Task: estimate the PBE result for LiBeP in P4/nmm.
Answer: enthalpy of formation -0.60 eV/atom